Calculated properties

1. CoPd (space group #166), under an applied pressure of 6 GPa: GGA-PBEsol unit-cell edge length a 2.615 angstrom, lattice constant c 12.57 angstrom, mass density 11.07 g cm⁻³, mean NN distance 2.582 angstrom, min. Pd–1NN distance 2.582 angstrom, longest center-to-vertex distance in the Pd coordination polyhedron 2.615 angstrom
2. RuFeCoGa (space group #111): v2-sregTM calculated energy band gap 0.00 eV
3. Mo2Ir3Co3 (space group Pm), +0.5% uniaxial strain along [100]: r²SCAN calculated energy band gap 0.00 eV
4. CoIr5Si3 (space group #119): HSE12s calculated energy band gap 0.00 eV